Crystal, Case, Functional, "Change in the cell's outward dipole (at the transition state, from the surface before the step) [e Å]", Hirshfeld charge of the reacting H atom (at the transition state) [e], Hirshfeld charge of the reacting Cl atom (at the transition state) [e], "Change in the cell's outward dipole (after the step, with any gaseous product gone, from the surface before the step) [e Å]"
H-covered Si(111), "reaction SiHCl3(g) + H* → SiHCl2* + HCl(g) (exchange with a surface group; the two bonds swap partners) at a surface Si atom, 1.15 nm² cell", r²SCAN+rVV10, -0.45, -0.02, -0.20, -0.17